DFT results

Within PBEsol, Y6MnAs2(10-10) in #189 (6.7 Å film) is found to have a magnetic moment of 0.13 μB per atom.

Neutral H at an interstitial site in TlYbS2 in #166 (28-atom cell) was studied in PBEsol, where its density of states within about 0.4 eV of the Fermi energy equals 0.387 states/eV per atom.

Ir6CoNi in #12 was studied in r2SCAN, where its density of states within about 0.4 eV of the Fermi energy equals 0.934 states/eV per atom, its spin polarisation of the electronic states near the Fermi level equals -14.90 % and its largest atomic spin magnetic moment equals 1.931 Bohr magnetons.

The (110) surface of Zr2NbAu in P4/mmm (9.7 Å film) was studied in LDA (remark: doubtful: it includes the strain energy of another functional's geometry), where its surface energy equals 1.91 J/m².